Simulation summary

Task: estimate the DFT-HSE06 result for orthorhombic Ba₃SrNi₄O₈ in Imm2 (ε_[001] = +1%, uniaxial).
Answer: computed smallest direct gap 2.877 eV